DFT results

| formula | symmetry | theory | electron effective mass m* [m_0] |
|---|---|---|---|
| BAlAsSb | R3m | r2SCAN meta-GGA | 0.33 |